We ran HSE06+SOC on valence-band holes in cubic ZrPt3 and found that its Seebeck coefficient at 600 K (doping 1e+18 per cm³) is -6 μV/K, its Seebeck coefficient at 600 K (doping 1e+19 per cm³) is -6 μV/K, its Seebeck coefficient at 600 K (doping 1e+20 per cm³) is -4 μV/K and its Seebeck coefficient at 600 K (doping 1e+21 per cm³) is 6 μV/K.

We ran HSE06 on rhombohedral Sr3IrO6 in R-3 and found that its electronic permittivity is 4.14, its refractive index is 2.03, its birefringence is 0.073, its reflectance below the gap is 0.116 and its electronic polarisability is 19.4 Å³ per formula unit.